Task: estimate the r2SCAN on r2SCAN+rVV10 geometries result for a surface Ru atom (bonded to 9 Ru, and to O and C of the adsorbate; 1.2 Å below the adsorbate-free surface's top heavy atom; one of 3 alike) beside intact adsorbed tricarbonyl(1,3-cyclohexadiene)ruthenium on (2×2)-O/Ru(0001) (0.25 ML, hcp hollow) (θ = 0.99 nm⁻²).
Answer: Ru Bader charge (ground state) 0.19 e and Bader charge of Ru with the core hole (hole charge included) -0.13 e